## β-ZrF4(100), reaction ZrH* + F* + H2(g) → ZrH2* + HF(g) at a top Zr atom (originally bonded to 6 F), 1.54 nm² cell
RPBE//r²SCAN+rVV10 results
remark: not checked against measurements
reaction energy of the ligand's uptake: 1.92 eV

## ZnO(10-10) (wurtzite, P6_3mc, bare surface), reaction Zn* + H(Me2amd)(g) → Zn(Me2amd)* + H* (on O) (Me2amd = N,N'-dimethylacetamidinate) at a top Zn atom (originally bonded to 3 O), 1.34 nm² supercell
r²SCAN+rVV10 results
remark: not checked against measurements
reaction energy of the ligand's uptake: -2.41 eV

## α-AlF3(01-12) + 1 AlF3, reaction Al(NMe2)* + F* + Ga(NMe2)3(g) → Al(NMe2)2* + GaF(NMe2)2(g) at the added Al atom (originally bonded to 5 F), 1.92 nm² supercell
r²SCAN+rVV10 results
remark: not checked against measurements
reaction energy of the ligand's uptake: 0.11 eV

## fluorinated α-phase Al2O3(0001) with 10.2 F per square nanometre, reaction AlCl* + F* + HCl(g) → AlCl2* + HF(g) at a top Al atom (originally bonded to 3 F and 3 O), with surface reconstruction, 1.37 nm² surface cell
r²SCAN+rVV10 results
remark: not checked against measurements; a state may be metastable; the starting site has a lower form; the surface has many rebuilt forms, and lower ones may exist
reaction energy of the ligand's uptake: 0.46 eV

## ZrF4(-111) in the β phase, reaction Zr(C2H5)* + F* + C2H6(g) → Zr(C2H5)2* + HF(g) at a top Zr atom (originally bonded to 6 F), 1.80 nm² supercell
HSE06-D3(BJ)//r²SCAN+rVV10 results
remark: not checked against measurements
reaction energy of the ligand's uptake: 2.71 eV

## fluorine-terminated m-HfO2(-111) with a F surface density of 18.3 nm⁻², reaction Hf* + F* + NH3(g) → Hf(NH2)* + HF(g) at a top Hf atom (originally bonded to already come out onto the surface, 6.3 Å from its site, and has 6 F), with surface reconstruction, 1.31 nm² surface cell
rev-vdW-DF2//r²SCAN+rVV10 results
remark: not checked against measurements; the surface has many rebuilt forms, and lower ones may exist; the surface is metastable, as it has a lower form
reaction energy of the ligand's uptake: 0.85 eV

## bare monoclinic HfO2(-111), reaction Hf(acac)3* + Hacac(g) → Hf(acac)4* + H* (on O) at a top Hf atom (originally bonded to 6 O), 1.31 nm² cell
r²SCAN+rVV10 results
remark: not checked against measurements; a state may be metastable; crowded by its periodic images
reaction energy of the ligand's uptake: -0.67 eV

## (01-12) GaF3 at the fivefold site, reaction Ga(CH3)2* + F* + Al(CH3)3(g) → Ga(CH3)3* + AlF(CH3)2(g) at a top Ga atom (originally bonded to 5 F), 2.01 nm² supercell
ωB97M-V//r²SCAN+rVV10 results
remark: not checked against measurements; a state may be metastable
reaction energy of the ligand's uptake: -0.12 eV

## SiO2(101) (α-cristobalite) with 4.9 F nm⁻², reaction Si* + F* + HCl(g) → SiCl* + HF(g) at a top Si atom (originally bonded to 3 O and 1 F), 1.63 nm² supercell
ωB97M-V//r²SCAN+rVV10 results
remark: not checked against measurements
reaction energy of the ligand's uptake: 0.50 eV

## amorphous HfF4, reaction Hf(NMe2)* + F* + Ga(NMe2)3(g) → Hf(NMe2)2* + GaF(NMe2)2(g) at a top Hf atom (originally bonded to 6 F), 1.39 nm² cell
r²SCAN+rVV10 results
remark: not checked against measurements; one site of one small amorphous model
reaction energy of the ligand's uptake: 0.44 eV

## GaN(0001), with three F for every four top Ga atoms, reaction Ga(CH3)* + F* + CH4(g) → Ga(CH3)2* + HF(g) at a top Ga atom (originally bonded to 3 N and 3 F), 1.40 nm² cell
rev-vdW-DF2//r²SCAN+rVV10 results
remark: not checked against measurements; a state may be metastable; the polar slab has an unscreened field
reaction energy of the ligand's uptake: 3.38 eV

## fluorinated β-Ga2O3(010), with 11.6 F per nm², reaction Ga(NH3)* + NH3(g) → Ga(NH3)2* at a top Ga atom (originally bonded to 3 F and 2 O), 1.37 nm² cell
r²SCAN+rVV10 results
remark: not checked against measurements; a state may be metastable; the surface is metastable, as it has a lower form
reaction energy of the ligand's uptake: -0.37 eV

## SnF4(001), reaction Sn(acac)3* + F* + Sn(acac)2(g) → Sn(acac)4* + SnF(acac)(g) at a top Sn atom (originally bonded to 6 F), 1.65 nm² cell
ωB97M-V//r²SCAN+rVV10 results
remark: not checked against measurements; a state is an ion pair, not a neutral adsorbed molecule; a state may be metastable; crowded by its periodic images
reaction energy of the ligand's uptake: -0.01 eV

## fluorinated bixbyite In2O3(111) with 3.4 F/nm², reaction In* + pyridine(g) → In(py)* (py = pyridine) at a top In atom (originally bonded to 3 O and 3 F), 1.78 nm² supercell
rev-vdW-DF2//r²SCAN+rVV10 results
remark: not checked against measurements; a state may be metastable
reaction energy of the ligand's uptake: -0.58 eV